Within HSE06, hexagonal ScB2N3 (P6_3/m, hexagonal) is found to have a calculated minimum direct band gap of 3.183 eV and a directionally averaged hole effective mass (harmonic mean) of 1.020 m_e.

orthorhombic sulfur(IV) oxide (SO2) (Aea2, orthorhombic) (at 0.5 gigapascals) was studied in evGW0@r2SCAN, where its calculated minimum direct band gap equals 7.921 eV.

As measured, unstrained Bi2Te3 (R-3m) has a smallest direct gap of 0.18 eV. Within PBE0, trigonal bismuth(III) telluride (Bi2Te3) (P-3m1, trigonal) ((0001) in-plane biaxial strain of -1%) is found to have a calculated minimum direct band gap of 1.736 eV.

In the lab, BaCuSeF (P4/nmm) shows a band gap of 3.0 eV (298 K, bulk sample, undoped). tetragonal BaCuSeF (P4/nmm, tetragonal) was studied in TASK, where its calculated minimum direct band gap equals 2.320 eV.

GeFBr (C2/m) was studied in LDA, where its calculated minimum direct band gap equals 2.636 eV.

monoclinic In2Te2S3 (C2/m, monoclinic) was studied in HSE06+D3, where its calculated minimum direct band gap equals 1.374 eV and its directionally averaged hole effective mass (harmonic mean) equals 0.250 m_e.

monoclinic In3GaPAs3 (Cm, monoclinic) was studied in HSE06, where its calculated minimum direct band gap equals 0.653 eV.

wurtzite-derived Mg2PN3 ([010] axis strained by +2.4%, remaining dimensions unchanged) was studied in r²SCAN, where its calculated minimum direct band gap equals 4.945 eV.

ScHfTaO6 (P-31c) was studied in DD-r2SCANH, where its calculated minimum direct band gap equals 6.016 eV.

Within r²SCAN, monoclinic BaSrZr2As4O16 (C2/m, monoclinic) (+1.2% [010]/[001] shear strain) is found to have a calculated minimum direct band gap of 4.266 eV.

Within HSE06, monoclinic BeCdHg4Zn2Te8 (Cm, monoclinic) (at 4 gigapascals) is found to have a calculated minimum direct band gap of 0.977 eV.

Within mTASK, C9H3F2NO2S (C2/c) is found to have a calculated minimum direct band gap of 3.635 eV.